{"formula": "polar orthorhombic (Pca21) HfO2 with Y on 6.25% of the cation sites and compensating vacancies on 1.56% of the O sites, with the dopants filling adjacent cation planes in turn, normal to the polar phase's b axis", "case": "stress-free, Hf30Y2O63 cell, uniform polarization reversal with oxygen crossing the cation planes, through Pbcm", "xc": "LDA", "remark": "not checked against measurements", "ΔEsw (switching barrier) [meV per formula unit]": 163.9, "energy offset of the reversed-polarization state from the starting state, without dopant migration [meV per formula unit]": -0.2, "Ps = ΔP/2 along the c axis [μC cm⁻²]": 66.5}
{"formula": "In-doped polar orthorhombic Hf0.5Zr0.5O2 (Pca2₁) with In on 18.8% of cation sites and charge-compensating vacancies on 4.69% of O sites", "case": "stress-free, one quasi-random Hf13Zr13In6O61 cell, uniform polarization reversal with the polar and spacer layers swapping roles", "xc": "HSE06 on r2SCAN+rVV10 geometries", "remark": "not checked against measurements; the polar phase is strongly distorted; a more distorted form of the stress-free polar phase is lower", "ΔEsw (switching barrier) [meV per formula unit]": 32.8}
{"formula": "polar Pca2₁ phase of Hf0.25Zr0.75O2 with 3.12 cat.% Ce", "case": "stress-free, one quasi-random Zr24Hf7CeO64 cell, uniform polarization reversal with the polar and spacer layers swapping roles", "xc": "HSE06 on r2SCAN+rVV10 geometries", "remark": "not checked against measurements; may be too low, as this method's own top may lie elsewhere; another path to the same state is lower", "ΔEsw (switching barrier) [meV per formula unit]": 47.2}
{"formula": "Mg-doped polar orthorhombic ZrO2 (Pca2₁) with Mg on 3.12% of cation sites and charge-compensating vacancies on 1.56% of O sites", "case": "(111) film at +1% biaxial strain, one quasi-random Zr31MgO63 cell, uniform polarization reversal with oxygen crossing the cation planes, through Pbcm", "xc": "HSE06 on r2SCAN+rVV10 geometries", "remark": "not checked against measurements", "ΔEsw (switching barrier) [meV per formula unit]": 161.8}
{"formula": "Y-doped polar orthorhombic Hf0.5Zr0.5O2 (Pca2₁) with Y on 6.25% of cation sites and charge-compensating vacancies on 1.56% of O sites", "case": "(001) film at -3% biaxial strain, one quasi-random Hf15Zr15Y2O63 cell, uniform polarization reversal through the tetragonal structure", "xc": "LDA", "remark": "not checked against measurements", "ΔEsw (switching barrier) [meV per formula unit]": 35.8, "energy offset of the reversed-polarization state from the starting state, without dopant migration [meV per formula unit]": 17.9, "Ps = ΔP/2 along the c axis [μC cm⁻²]": 57.5}
{"formula": "strontium- and zirconium-codoped wurtzite GaN, with 8.33% and 8.33% of cation sites occupied, respectively", "case": "stress-free, one quasi-random Ga40Sr4Zr4N48 cell, uniform polarization reversal through the layered hexagonal structure", "xc": "LDA", "remark": "not checked against measurements", "ΔEsw (switching barrier) [meV per formula unit]": 366.3, "energy offset of the reversed-polarization state from the starting state, without dopant migration [meV per formula unit]": 20.0, "Ps = ΔP/2 along the c axis [μC cm⁻²]": 125.0}
{"formula": "Sc-doped polar orthorhombic ZrO2 (Pca2₁) with Sc on 6.25% of cation sites and charge-compensating vacancies on 1.56% of O sites", "case": "(111) film at -3% biaxial strain, one quasi-random Zr30Sc2O63 cell, uniform polarization reversal through the tetragonal structure", "xc": "r2SCAN", "remark": "not checked against measurements", "ΔEsw (switching barrier) [meV per formula unit]": 13.4, "energy offset of the reversed-polarization state from the starting state, without dopant migration [meV per formula unit]": -2.5, "Ps = ΔP/2 along the c axis [μC cm⁻²]": 51.1}
{"formula": "wurtzite Al0.75Sc0.25N with La on 16.7% of the cation sites", "case": "(0001) film at -1% biaxial strain, one quasi-random Al28Sc12La8N48 cell, uniform polarization reversal through the layered hexagonal structure", "xc": "r2SCAN+rVV10", "remark": "not checked against measurements", "ΔEsw (switching barrier) [meV per formula unit]": 349.2, "energy offset of the reversed-polarization state from the starting state, without dopant migration [meV per formula unit]": -8.0, "Ps = ΔP/2 along the c axis [μC cm⁻²]": 109.4}
{"formula": "Ca-doped polar orthorhombic Hf0.5Zr0.5O2 (Pca2₁) with Ca on 3.12% of cation sites and charge-compensating vacancies on 1.56% of O sites", "case": "(111) film at +2% biaxial strain, one quasi-random Zr16Hf15CaO63 cell, uniform polarization reversal with the polar and spacer layers swapping roles", "xc": "HSE06 on r2SCAN+rVV10 geometries", "remark": "not checked against measurements; may be too low, as this method's own top may lie elsewhere; another path to the same state is lower", "ΔEsw (switching barrier) [meV per formula unit]": 36.7}
{"formula": "wz-GaN with a cation-site Lu concentration of 8.33%", "case": "(0001) film at +1% biaxial strain, one quasi-random Ga44Lu4N48 cell, lowest unconstrained path found for polarization reversal in 48 formula units", "xc": "PBEsol", "remark": "not checked against measurements", "ΔEsw (switching barrier) [meV per formula unit]": 95.9}
{"formula": "Gd-doped polar orthorhombic ZrO2 (Pca2₁) with Gd on 6.25% of cation sites and charge-compensating vacancies on 1.56% of O sites", "case": "(001) film at -1% biaxial strain, one quasi-random Zr30Gd2O63 cell, uniform polarization reversal with oxygen crossing the cation planes, through Pbcm", "xc": "PBEsol", "remark": "not checked against measurements", "ΔEsw (switching barrier) [meV per formula unit]": 145.0, "energy offset of the reversed-polarization state from the starting state, without dopant migration [meV per formula unit]": 15.1, "Ps = ΔP/2 along the c axis [μC cm⁻²]": 67.6}
{"formula": "Mo-doped polar orthorhombic (Pca2_1) HfO2 with Mo on 6.25% of the cation sites and compensating vacancies on 3.12% of the cation sites", "case": "stress-free, one quasi-random Hf29Mo2O64 cell, lowest unconstrained path found for polarization reversal in 32 formula units", "xc": "HSE06 on r2SCAN+rVV10 geometries", "remark": "not checked against measurements; the saddle is unconfirmed", "ΔEsw (switching barrier) [meV per formula unit]": 34.0}
{"formula": "wz-AlN with a cation-site Gd concentration of 8.33%", "case": "(0001) film at -2% biaxial strain, one quasi-random Al44Gd4N48 cell, uniform polarization reversal through the layered hexagonal structure", "xc": "r2SCAN+rVV10", "remark": "not checked against measurements", "ΔEsw (switching barrier) [meV per formula unit]": 581.9, "energy offset of the reversed-polarization state from the starting state, without dopant migration [meV per formula unit]": 0.8}
{"formula": "polar orthorhombic (space group No. 29) ZrO2 co-substituted with Al (3.12% of cation sites) and Ga (3.12% of cation sites) plus compensating O-site vacancies (1.56% of O sites)", "case": "stress-free, one quasi-random Zr30AlGaO63 cell, uniform polarization reversal with the polar and spacer layers swapping roles", "xc": "r2SCAN", "remark": "not checked against measurements", "ΔEsw (switching barrier) [meV per formula unit]": 25.1, "energy offset of the reversed-polarization state from the starting state, without dopant migration [meV per formula unit]": 22.7, "Ps = ΔP/2 along the c axis [μC cm⁻²]": 38.1}
{"formula": "Ca-doped polar orthorhombic HfO2 (Pca2₁) with Ca on 3.12% of cation sites and charge-compensating vacancies on 1.56% of O sites", "case": "(001) film at -1% biaxial strain, one quasi-random Hf31CaO63 cell, uniform polarization reversal with the polar and spacer layers swapping roles", "xc": "r2SCAN+rVV10", "remark": "not checked against measurements", "ΔEsw (switching barrier) [meV per formula unit]": 79.1, "energy offset of the reversed-polarization state from the starting state, without dopant migration [meV per formula unit]": 21.1, "Ps = ΔP/2 along the c axis [μC cm⁻²]": 53.2}
{"formula": "polar orthorhombic HfO2 (space group Pca2₁)", "case": "(101) film at +2% biaxial strain, uniform polarization reversal with the polar and spacer layers swapping roles", "xc": "r2SCAN+rVV10", "remark": "not checked against measurements; another path to the same state is lower", "ΔEsw (switching barrier) [meV per formula unit]": 76.9}
{"formula": "Y/Ta co-substituted Pca2₁ Hf0.5Zr0.5O2 (Y on 3.12% of cation sites, Ta on 3.12% of cation sites)", "case": "stress-free, one quasi-random Hf15Zr15YTaO64 cell, uniform polarization reversal with the polar and spacer layers swapping roles", "xc": "HSE06 on r2SCAN+rVV10 geometries", "remark": "not checked against measurements; may be too low, as this method's own top may lie elsewhere; another path to the same state is lower", "ΔEsw (switching barrier) [meV per formula unit]": 43.2}
{"formula": "wz-Al0.75Sc0.25N with a cation-site Ga concentration of 8.33%", "case": "(0001) film at -3% biaxial strain, one quasi-random Al32Sc12Ga4N48 cell, lowest unconstrained path found for polarization reversal in 48 formula units", "xc": "r2SCAN", "remark": "not checked against measurements", "ΔEsw (switching barrier) [meV per formula unit]": 81.5}
{"formula": "polar orthorhombic (space group No. 29) HfO2 with Si on 6.25% of cation sites, the dopants arranged to fill adjacent cation planes normal to c in turn", "case": "stress-free, Hf30Si2O64 cell, uniform polarization reversal through the tetragonal structure", "xc": "r2SCAN", "remark": "not checked against measurements; the tetragonal structure is distorted", "ΔEsw (switching barrier) [meV per formula unit]": 22.0, "energy offset of the reversed-polarization state from the starting state, without dopant migration [meV per formula unit]": 0.0, "Ps = ΔP/2 along the c axis [μC cm⁻²]": 43.3}
{"formula": "wz-GaN with a cation-site B concentration of 16.7%", "case": "(0001) film at -3% biaxial strain, one quasi-random Ga40B8N48 cell, lowest unconstrained path found for polarization reversal in 48 formula units", "xc": "PBEsol", "remark": "not checked against measurements", "ΔEsw (switching barrier) [meV per formula unit]": 115.0}
{"formula": "Hf0.5Zr0.5O2 in the polar orthorhombic phase (space group Pca2_1, No. 29) with uncompensated V_O on 1.56% of O sites", "case": "(001) film at -2% biaxial strain, one quasi-random Hf16Zr16O63 cell, lowest unconstrained path found for polarization reversal in 32 formula units", "xc": "r2SCAN+rVV10", "remark": "not checked against measurements; the path passes a structure below both polar states; a path that begins at a vacancy wasn't tried", "ΔEsw (switching barrier) [meV per formula unit]": 32.1}
{"formula": "magnesium- and tantalum-codoped wurtzite AlN, with 16.7% and 8.33% of cation sites occupied, respectively", "case": "(0001) film at -3% biaxial strain, one quasi-random Al36Mg8Ta4N48 cell, lowest unconstrained path found for polarization reversal in 48 formula units", "xc": "LDA", "remark": "not checked against measurements", "ΔEsw (switching barrier) [meV per formula unit]": 94.5}
{"formula": "polar Pca2₁ phase of ZrO2 with 6.25 cat.% Ce", "case": "stress-free, one quasi-random Zr30Ce2O64 cell, uniform polarization reversal through the tetragonal structure", "xc": "r2SCAN+rVV10", "remark": "not checked against measurements", "ΔEsw (switching barrier) [meV per formula unit]": 33.1, "energy offset of the reversed-polarization state from the starting state, without dopant migration [meV per formula unit]": 2.7, "Ps = ΔP/2 along the c axis [μC cm⁻²]": 51.0}
{"formula": "wurtzite ZnO with Cd on 33.3% of the cation sites", "case": "stress-free, one quasi-random Zn32Cd16O48 cell, uniform polarization reversal through the layered hexagonal structure", "xc": "PBEsol", "remark": "not checked against measurements", "ΔEsw (switching barrier) [meV per formula unit]": 99.6, "energy offset of the reversed-polarization state from the starting state, without dopant migration [meV per formula unit]": 0.1, "Ps = ΔP/2 along the c axis [μC cm⁻²]": 78.2}
{"formula": "wz-Al0.67Sc0.33N with a cation-site Lu concentration of 16.7%", "case": "stress-free, one quasi-random Al24Sc16Lu8N48 cell, uniform polarization reversal through the layered hexagonal structure", "xc": "r2SCAN+rVV10", "remark": "not checked against measurements", "ΔEsw (switching barrier) [meV per formula unit]": 65.0, "energy offset of the reversed-polarization state from the starting state, without dopant migration [meV per formula unit]": -0.1, "Ps = ΔP/2 along the c axis [μC cm⁻²]": 89.5}
{"formula": "wz-AlN with a cation-site Nd concentration of 25%", "case": "stress-free, one quasi-random Al36Nd12N48 cell, lowest unconstrained path found for polarization reversal in 48 formula units", "xc": "r2SCAN", "remark": "not checked against measurements", "ΔEsw (switching barrier) [meV per formula unit]": 54.5}
{"formula": "wz-GaN with a cation-site Y concentration of 8.33%", "case": "(0001) film at -1% biaxial strain, one quasi-random Ga44Y4N48 cell, uniform polarization reversal through the layered hexagonal structure", "xc": "r2SCAN", "remark": "not checked against measurements", "ΔEsw (switching barrier) [meV per formula unit]": 540.3, "energy offset of the reversed-polarization state from the starting state, without dopant migration [meV per formula unit]": 0.4}
{"formula": "Ba-doped polar orthorhombic ZrO2 (Pca2₁) with Ba on 3.12% of cation sites and charge-compensating vacancies on 1.56% of O sites", "case": "(111) film at +1% biaxial strain, one quasi-random Zr31BaO63 cell, uniform polarization reversal with the polar and spacer layers swapping roles", "xc": "r2SCAN+rVV10", "remark": "not checked against measurements", "ΔEsw (switching barrier) [meV per formula unit]": 49.5, "energy offset of the reversed-polarization state from the starting state, without dopant migration [meV per formula unit]": 24.1, "Ps = ΔP/2 along the c axis [μC cm⁻²]": 46.8, "out-of-plane spontaneous polarization [μC cm⁻²]": 26.9}
{"formula": "Ce-doped o-ZrO2 (Pca2₁) at 12.5% cation substitution with clustered dopants", "case": "stress-free, Zr28Ce4O64 cell, lowest unconstrained path found for polarization reversal in 32 formula units", "xc": "HSE06 on r2SCAN+rVV10 geometries", "remark": "not checked against measurements", "ΔEsw (switching barrier) [meV per formula unit]": 21.6}
{"formula": "wz-GaN with a cation-site Y concentration of 33.3%", "case": "(0001) film at 0% biaxial strain, one quasi-random Ga32Y16N48 cell, lowest unconstrained path found for polarization reversal in 48 formula units", "xc": "r2SCAN+rVV10", "remark": "not checked against measurements", "ΔEsw (switching barrier) [meV per formula unit]": 50.5}
{"formula": "polar Pca2₁ phase of Hf0.5Zr0.5O2 with 12.5 cat.% Sn", "case": "stress-free, one quasi-random Hf14Zr14Sn4O64 cell, lowest unconstrained path found for polarization reversal in 32 formula units", "xc": "r2SCAN+rVV10", "remark": "not checked against measurements; the saddle is unconfirmed", "ΔEsw (switching barrier) [meV per formula unit]": 47.0}
{"formula": "polar orthorhombic (Pca21) HfO2 with Al on 6.25% of the cation sites, Si on 3.12% of the cation sites and compensating vacancies on 1.56% of the O sites", "case": "stress-free, one quasi-random Hf29Al2SiO63 cell, uniform polarization reversal with oxygen crossing the cation planes, through Pbcm", "xc": "PBEsol", "remark": "not checked against measurements", "ΔEsw (switching barrier) [meV per formula unit]": 185.5, "energy offset of the reversed-polarization state from the starting state, without dopant migration [meV per formula unit]": 20.5, "Ps = ΔP/2 along the c axis [μC cm⁻²]": 79.7}